Computed values

formula & symmetry & functional & density [g/cm³] & cohesive energy [eV/atom] \\
\hline
CaLuAlO4 & I4mm & r2SCAN & 6.64 & 6.51 \\